Calculations on triclinic ReTa$_5$La$_3$Rb$_3$O$_{21}$ (P1, #1) with r²SCANh yield a theoretical E$_{gap}$ with SO coupling of 1.72 eV, a D$_{calc}$ of 6.95 g/cm³ and a decomposition energy ΔE$_d$ (compound minus competing phases) of 24 meV atom⁻¹.

Calculations on tetragonal ZrSrAsN (P4/nmm, #129) with r²SCAN yield a theoretical band gap E$_g$ of 0.00 eV.

With HSE06, as a correction to r²SCAN, we obtain for the (010) surface of LuHfTaO6 (Pc) an E$_{vac}$ − E$_C$ (HSE06) of 3.68 eV and a HSE06 ionisation potential (IP) of 8.70 eV.

With HSE06, we obtain for trigonal Bi$_2$RaO$_6$ (P$\bar{3}$1m, #162) a magnetization M of 0.00 μB/atom.

Calculations on the (110) surface of Pb5Zr2Ti3O15 (Pmm2) with r²SCAN yield a surface formation energy of 0.96 J/m^2.

Calculations on monoclinic PtGe$_2$O$_6$ (P2$_1$/c, #14) with r²SCAN yield a rigidity modulus of 128 GPa and a Young's modulus E of 326 GPa.

Calculations on the (331) surface of LiRuAl2 (Fm-3m) with PBEsol yield a surface formation energy of 1.56 J/m^2.

With r²SCAN+rVV10, we obtain for orthorhombic magnesium silicon phosphide (Pna2$_1$, #33) a magnetization M of 0.00 μB/atom.

Calculations on the (013) surface of Ta3VP4 (Pmm2) with r²SCAN yield a surface formation energy of 2.40 J/m^2.

With r²SCAN, we obtain for LiAg3PbTiO6 (C2) a theoretical band gap E$_g$ of 1.31 eV.

With r²SCAN, we obtain for orthorhombic InNaGeO$_4$ (Pnma, #62) a STH binding energy of 0.68 eV and a position of the hole polaron level relative to the valence band edge of 1.81 eV.

With HSE06, we obtain for cubic UZnBa$_2$O$_6$ (Fm$\bar{3}$m, #225) an atomic volume of 14.8 Å³/atom.

With HSE06, we obtain for orthorhombic GaInO$_3$ (Pna2$_1$, #33) an E$_{form}$ of -1.76 eV atom⁻¹.

Calculations on hexagonal Ga$_3$Fe$_{10}$Sb$_4$ (P6$_3$/m, #176) with r²SCAN yield a largest local moment of 2.75 Bohr magnetons, a magnetization of 1.10 T, an abs((N_↑ − N_↓)/(N_↑ + N_↓)) at E$_F$ of 31 % and an energy advantage of parallel spin alignment over the best alternative arrangement of 5 meV per magnetic atom.

Calculations on the orthorhombic yttrium(III) sulfide (001) surface (Fddd, #70) with r²SCAN+rVV10 yield a surface formation energy of 0.74 J/m^2.

Calculations on tetragonal CuAg$_7$P$_8$N$_{16}$ (P$\bar{4}$, #81) with r²SCANh yield a theoretical band gap E$_g$ of 2.78 eV.